First-principles data

HSE06@PBE run on Bi3Sb3SeS2Te6, sheet, +0.8% biaxial strain in its plane (remark: doubtful) finished: ionization potential = 5.19 eV
DFT (PBEsol) run on Sn3N4 (space group P31c) finished: GH = 43.95 GPa, Young's modulus (Voigt–Reuss–Hill average) = 117.3 GPa, elastic stiffness c11 = 178.7 GPa, elastic stiffness c12 = 90.31 GPa, elastic stiffness c13 = 84.44 GPa [experimental value: Sn3N4 (γ, spinel, Fd-3m): shear modulus 64 GPa (nanoindentation)]